Simulation summary

- a free-standing (101) film of 6 cation layers cut from tetragonal (P42/nmc) HfO2, indexed on a 3.6 × 3.6 × 5.2 Å cell, bare, doped with 2 Gd for Hf and 1 O vacancy per 45 Å² cell, dopants in the middle layers: r²SCAN+rVV10 (remark: not checked against measurements; the doped film is only metastable) dopant formation energy with bixbyite Gd2O3 as source and monoclinic HfO2 as sink -0.203 eV per Gd, abs. change in face-to-face E_vac offset (doped vs. undoped) 0.43 eV